Compound & Symmetry & Method & Remark & Result \\
\hline
In$_2$S$_2$Te & I4$_1$md & DFT (PBEsol) & - & shear modulus (Hill average) 10.59 GPa; Young's modulus (Hill average) 26.14 GPa; elastic constant C11 33.57 GPa; elastic constant C12 7.72 GPa; elastic constant C13 8.81 GPa \\
ordered InAs$_{0.2}$Sb$_{0.8}$ & Imm2 & DFT (PBEsol) & - & shear modulus (Hill average) 21.56 GPa; Young's modulus (Hill average) 55.72 GPa; Poisson's ratio (Hill average) 0.292; Vickers hardness (empirical estimate) 3.255 GPa; longitudinal speed of sound in a polycrystal 3.599 km/s; transverse speed of sound in a polycrystal 1.950 km/s \\
Sn$_2$Ge$_4$Se$_2$Te$_3$S & Cm & MACE-MPA-0 (machine-learned potential) & - & shear modulus (Hill average) 13.40 GPa; Young's modulus (Hill average) 35.09 GPa; highest zone-centre vibration of the computed cell 220.4 cm⁻¹; Poisson's ratio (Hill average) 0.309; longitudinal speed of sound in a polycrystal 2.959 km/s; transverse speed of sound in a polycrystal 1.556 km/s \\
Sc4GeSe2S & P2/m & MACE-MPA-0 (machine-learned potential) & - & shear modulus (Hill average) 52.24 GPa; Young's modulus (Hill average) 126.0 GPa; Poisson's ratio (Hill average) 0.206; longitudinal speed of sound in a polycrystal 5.535 km/s; transverse speed of sound in a polycrystal 3.367 km/s; elastic Debye temperature 408.5 K \\
Hg$_6$S$_2$Te$_3$Se & P1 & PET-MAD-S 1.6 (machine-learned potential) & - & shear modulus (Hill average) 13.52 GPa; Young's modulus (Hill average) 36.81 GPa; highest zone-centre vibration of the computed cell 244.0 cm⁻¹; energy of mixing from Hg3SSe2 and Hg3STe2 in the Cc structure 3.155 meV/atom; Poisson's ratio (Hill average) 0.362; longitudinal speed of sound in a polycrystal 2.851 km/s \\
ordered AgGeSiAs$_{2.5}$P$_{0.5}$ & P1 & SevenNet-0 (machine-learned potential) & doubtful: it relaxed to a cell whose proportions differ from the given one's by over 8% & shear modulus (Hill average) 14.34 GPa; Young's modulus (Hill average) 39.71 GPa; highest zone-centre vibration of the computed cell 422.9 cm⁻¹; energy of mixing from AgGeSiP3 and AgGeSiAs3 in the Cm structure -19.39 meV/atom; Poisson's ratio (Hill average) 0.384; longitudinal speed of sound in a polycrystal 3.932 km/s \\
NbCoGe & P6$_3$mc & SevenNet-l3i5 (machine-learned potential) & - & shear modulus (Hill average) 64.27 GPa; Young's modulus (Hill average) 172.3 GPa; elastic constant C11 260.3 GPa; elastic constant C12 138.8 GPa; elastic constant C13 141.2 GPa; elastic constant C33 254.1 GPa \\
MgLaPd$_2$Al & I$\bar{4}$m2 & PET-OMat-S (machine-learned potential) & - & shear modulus (Hill average) 13.19 GPa; Young's modulus (Hill average) 37.50 GPa; elastic constant C11 89.03 GPa; elastic constant C12 73.06 GPa; elastic constant C13 72.98 GPa; elastic constant C33 103.0 GPa \\
NaScGeO$_4$ & I$\bar{4}$ & SevenNet-l3i5 (machine-learned potential) & - & shear modulus (Hill average) 17.79 GPa; Young's modulus (Hill average) 46.29 GPa; elastic constant C11 53.01 GPa; elastic constant C12 24.38 GPa; elastic constant C13 34.17 GPa; elastic constant C33 62.74 GPa \\
ordered Mn$_2$Ga$_{0.5}$Al$_{0.5}$ & Cmmm & PET-OMat-S (machine-learned potential) & - & shear modulus (Hill average) 107.4 GPa; Young's modulus (Hill average) 270.2 GPa; Poisson's ratio (Hill average) 0.258; longitudinal speed of sound in a polycrystal 6.606 km/s; transverse speed of sound in a polycrystal 3.773 km/s; elastic Debye temperature 551.2 K \\
Pb$_3$CdS$_4$ & R$\bar{3}$m & PET-MAD-S 1.6 (machine-learned potential) & - & shear modulus (Hill average) 22.81 GPa; Young's modulus (Hill average) 60.81 GPa; elastic constant C11 84.21 GPa; elastic constant C12 48.73 GPa; elastic constant C13 47.87 GPa; elastic constant C33 89.76 GPa \\
ordered LiBa$_{0.5}$Ca$_{0.5}$Sb & P$\bar{3}$m1 & MACE-MPA-0 (machine-learned potential) & - & shear modulus (Hill average) 26.09 GPa; Young's modulus (Hill average) 63.00 GPa; elastic constant C11 76.54 GPa; elastic constant C12 15.20 GPa; elastic constant C13 20.95 GPa; elastic constant C33 57.10 GPa \\
MgYCuAsP & Cm & MACE-MPA-0 (machine-learned potential) & - & shear modulus (Hill average) 38.73 GPa; Young's modulus (Hill average) 97.01 GPa; highest zone-centre vibration of the computed cell 330.7 cm⁻¹; energy of mixing from MgYCuP2 and MgYCuAs2 in the P3m1 structure -0.487 meV/atom; Poisson's ratio (Hill average) 0.253; longitudinal speed of sound in a polycrystal 4.995 km/s \\
LiAgBiAsO$_6$ & R3 & DFT (PBEsol) & - & shear modulus (Hill average) 21.16 GPa; Young's modulus (Hill average) 56.53 GPa; highest zone-centre vibration of the computed cell 616.4 cm⁻¹; Poisson's ratio (Hill average) 0.336 \\
YVCu$_2$Te$_4$ & P2/m & PET-OMat-S (machine-learned potential) & - & shear modulus (Hill average) 16.10 GPa; Young's modulus (Hill average) 43.02 GPa; Poisson's ratio (Hill average) 0.336; longitudinal speed of sound in a polycrystal 3.298 km/s; transverse speed of sound in a polycrystal 1.639 km/s; elastic Debye temperature 182.7 K \\
AuCu$_6$Zn & P4/mmm & MACE-MPA-0 (machine-learned potential) & - & shear modulus (Hill average) 42.07 GPa; Young's modulus (Hill average) 113.8 GPa; elastic constant C11 202.6 GPa; elastic constant C12 71.28 GPa; elastic constant C13 114.5 GPa; elastic constant C33 147.4 GPa \\